First-principles data

crystal, system, theory, remark, result
α-quartz SiO2, "vacancy-carbon pair (V_Si–C_Si), q = -3, S = 1/2, approximately C1 symmetry", DD-PBE0 on HSE06 geometries, "HSE06, which gave the structure, may spread the hole too far", net spin on all the C atoms 0.00 electrons; net spin on all the O atoms 0.99 electrons; net spin on all the Si atoms 0.01 electrons
near-interface oxygen vacancy in a-HfO2/a-InGaZn4O7, "1.8 Å into the amorphous InGaZn4O7 from interface 1, total charge +1, reaction: H in the O vacancy → the vacancy + H on a nearby anion", r²SCAN, one path at one site in one model; the products have a lower arrangement; only H's modes are counted; not checked against measurements, zero-point correction to the forward barrier (with hydrogen) -0.065 eV; zero-point correction to the forward barrier (with deuterium) -0.046 eV; zero-point correction to the reverse barrier (with hydrogen) -0.160 eV; zero-point correction to the reverse barrier (with deuterium) -0.113 eV; zero-point correction to the reaction energy (with hydrogen) 0.095 eV; zero-point correction to the reaction energy (with deuterium) 0.067 eV
low-density non-crystalline InGaZnO4 (mass density 5.24 g/cm³), "Zn atom (bonded to 3 O; 3.66 Å from the defect) at interstitial H (charge -1; as H on metal; nearest metals In at 1.7 Å, Ga at 3.1 Å, Ga at 3.5 Å, Zn at 3.7 Å and Ga at 3.7 Å)", r²SCAN, such values missed their lab check; a learned potential made the glass; usually not the lowest form at this charge, quadrupole coupling C_Q of ⁶⁷Zn 48.1 MHz; field-gradient asymmetry η 0.42
dissociation of TaOCl2 into TaCl2 and O in the gas phase, -, PBE0-D3(BJ)//ωB97X-D3(BJ), not checked against measurements; a ground state's spin is unsure, bond dissociation energy at 0 K 7.90 eV
"ZnO:Ti (P63mc, [Ti] = 1.2×10²¹ cm⁻³, 2.78% of Zn sites)", "periodic charge-neutral doping, pristine r2SCAN lattice constants, SOC not included", LAK on r2SCAN geometries, not checked against measurements; one dopant per cell can't show mixed charge states, number of free electrons per dopant 2
"(2×1) Si(100) with F on every dimer atom, one each", "etch step (*Ge)SiF3 + F2(g) → *GeF + SiF4(g) (F2 breaking the last Si-Ge back bond; once the site has reacted with 2 F2; Ge in place of two of the site's Si neighbours), surface area of 1.18 nm² per cell", r2SCAN+rVV10, -, zero-point correction to the reaction energy (from the separated reactants to the separated products) 0.05 eV
the reaction MoO2(CH3)Br* → MoO2Br* + CH3* on Mo(110), -, r2SCAN+rVV10//rev-vdW-DF2, the same calculation in rev-vdW-DF2 missed its lab check, activation barrier from the adsorbed reactant 0.36 eV
gas-phase dissociation SiCl2(NHtBu)⁺ → SiCl2⁺ + NHtBu, -, ωB97M-V//ωB97X-D3(BJ), not checked against measurements, dissociation energy at 0 K 5.50 eV
an isolated pair of neutral C and Zn atoms, "lowest electronic state found, the interaction energy over the bare nuclei's repulsion", scalar-relativistic r2SCAN, not checked against measurements, screening function (1.5 Å apart) 0.000355; screening function (1.6 Å apart) -0.000282; screening function (1.8 Å apart) -0.000944
AlCl(ads) on Ru(0001), in-plane cell area 1.02 nm², optB88-vdW//rev-vdW-DF2, "not checked against measurements; at best metastable in rev-vdW-DF2; a forced packing, past saturation", mean adsorption energy per adsorbate (negative if bound) (13.8 per nm²) -1.92 eV
amorphous In-Ga-Zn oxide (In:Ga:Zn = 5:1:3), "H atom (of a hydroxyl; nearest O at 1.005 and 1.68 Å; its O has In at 2.21 Å (which has 6 O), In at 2.33 Å (6 O), In at 2.44 Å (5 O)) at interstitial H (charge +1; as a hydroxyl; nearest metals In at 2.5 Å, In at 2.6 Å, In at 2.7 Å, In at 2.7 Å and In at 3.0 Å)", HSE06 on r2SCAN geometries, "such values missed their lab check, which had only other elements; a learned potential made the glass", quadrupole coupling C_Q of ²H 0.181 MHz; field-gradient asymmetry η 0.10
baddeleyite-type HfO2, "hafnium-site silver (Ag_Hf), M_tot = 0 μ_B at q = -1, M_tot = 1 μ_B at q = -2", HSE06, the host also self-traps holes; such energies were too low in their lab check, vertical emission energy if radiative (hole capture at charge -2) 0.96 eV; vertical photoionization energy (hole release from charge -1) 3.36 eV